Computed values

| Formula | Symmetry | Case | Method | Remark | Result | measured |
|---|---|---|---|---|---|---|
| VPdIr$_2$Pt$_2$ | Cm, #8 | 2/2 superlattice | LDA | doubtful: it includes the strain energy of another functional's geometry | E$_{form}$ -0.21 eV/atom | - |
| ScGaN$_2$ | Pmc2$_1$, #26 | - | HSE06 | doubtful: it includes the strain energy of another functional's geometry | E$_{form}$ -1.17 eV/atom | - |
| FeCoRuGe | F-43m, #216 | 1/1 superlattice | PBEsol | - | polycrystalline Poisson's ratio ν (Hill average) 0.341; longitudinal wave velocity of the polycrystalline aggregate 5.858 km s⁻¹; shear sound speed (polycrystalline) 2.879 km s⁻¹; Debye temperature Θ$_D$ from the average sound velocity 418.0 K | - |
| BaC2 | C2/m | - | r2SCAN | - | E$_{form}$ -0.17 eV/atom | BaC2 (I4/mmm): formation enthalpy -18 kcal/mol (298 K) |
| AgAuCu$_4$ | Amm2, #38 | 1/1 superlattice | EAM (force field) | - | K$_0$ 118 GPa | - |
| Y$_2$Ag$_2$SiGe | P-6m2, #187 | 1/1 superlattice | HISS | - | calculated band gap 0.00 eV | - |
| Au3RhTiHf | P4mm | 2:2 superlattice | r2SCAN+rVV10 | - | average DOS within approximately ±0.4 eV of the Fermi level 0.525 states/eV per atom | - |
| Sc$_2$MnFeCoAl | P2/m, #10 | 2/2 superlattice | r2SCAN | - | average DOS within approximately ±0.4 eV of the Fermi level 0.821 states/eV per atom; spin polarisation of the electronic states near the Fermi level -25.13 %; largest local magnetic moment (spin contribution) 2.616 μ_B | - |
| SrCaAg$_2$P$_2$ | P-3m1, #164 | - | LDA | - | calculated band gap 0.17 eV | - |
| TaNbCSe2 | - | sheet, two layers, parallel, Se over Nb | r2SCAN+D3(BJ) | - | a 3.320 angstrom; mean nearest-neighbour (NN) spacing 2.386 angstrom; thickness t measured between outermost atomic centres 14.90 angstrom; interlayer separation d (center to center) 9.032 angstrom | - |
| HfZrFeNi | Amm2, #38 | - | r2SCAN+rVV10 | - | volume per atom 15.8 A^3/atom | - |
| IrSn4 | Ccce | - | PET-MAD-S 1.6 (machine-learned potential) | - | E$_{form}$ -0.15 eV/atom | - |